Computed values

- Fr2PtI6, (111) film, around 13 Å in thickness, indices relative to the ordered structure's axes, outermost Fr exchanged for Cs: DFT (r2SCAN) valence band maximum below the vacuum level 5.65 eV
- Zr6C2N, (101) film, ~10 Å thick ({301} of the parent tetragonal lattice): DFT (PBEsol) theoretical VBM–CBM gap 0.00 eV
- Sc4ZrNi2Bi (space group Fmmm): DFT (PBEsol) electronic DOS in a window of about ±0.4 eV centered on the Fermi energy 1.107 states/eV per atom
- monoclinic LaAg4Zn8 (space group C2/m, #12), neutral C_i defect, cell size N_atoms = 26: hybrid DFT (HSE06) electronic DOS in a window of about ±0.4 eV centered on the Fermi energy 0.347 states/eV per atom
- tetragonal MgZr2Mo (space group P4/mmm, #123), (1 1 0) surface plane, 9.6 Å thick film: hybrid DFT (HSE06) (remark: doubtful: it includes the strain energy of another functional's geometry) surface energy σ 1.79 J/m^2
- ScPd, (110) film, with a thickness of about 9 Å: hybrid DFT (HSE06) theoretical VBM–CBM gap 0.00 eV
- tetragonal Mg2ScCu (space group P4mm, #99), Zn_Mg defect (4-fold site), 25% Zn doping: vdW-DF-cx electronic DOS in a window of about ±0.4 eV centered on the Fermi energy 0.629 states/eV per atom
- cubic Ba3SrAu4 (space group Im-3m, #229): hybrid DFT (HSE06) electronic DOS in a window of about ±0.4 eV centered on the Fermi energy 0.665 states/eV per atom
- rhombohedral In2Al2P3Sb (space group R3m, #160), As_Sb defect, substitution level 1/4: PET-MAD-S 1.6 (machine-learned potential) substitution energy -0.75 eV
- ZrSn2Se6 (space group P-31m), sheet, 2 layers: DFT-LDA conduction band minimum below the vacuum level 6.07 eV
- Pb4S3Te (space group Amm2), neutral Pb-on-Te antisite, 32-atom cell: hybrid DFT (HSE06) (remark: doubtful: the moment doesn't fit the electron count, so bands are partly filled on this k-mesh) theoretical energy gap between occupied and unoccupied states 0.000 eV, total spin moment per cell 1.25 μB, largest local magnetic moment (spin contribution) 0.338 μB
- monoclinic Li3Tl2Br5 (space group C2/m, #12), (0 1 0) surface plane, 6.3 Å thick film: hybrid DFT (HSE06) theoretical minimum direct band gap 4.176 eV
- tetragonal BaMgAg (space group P4/nmm, #129), (1 0 0) surface plane, 7.0 Å thick film: hybrid DFT (HSE06) (remark: doubtful: it includes the strain energy of another functional's geometry) surface energy σ 0.50 J/m^2
- triclinic Ag7Al3 (space group P-1, #2), (0 0 1) surface plane, 14.0 Å thick film: DFT (PBEsol) electronic DOS in a window of about ±0.2 eV centered on the Fermi energy 0.349 states/eV per atom
- rocksalt scandium arsenide, (0 0 1) surface plane, 10.8 Å thick film: SOGGA workfunction 4.29 eV
- rhombohedral Hf3Zr9O4 (space group R32, #155), F_O defect (next to 3 Hf and 3 Zr), substitution level 1/8: DFT (PBEsol) electronic DOS in a window of about ±0.4 eV centered on the Fermi energy 0.609 states/eV per atom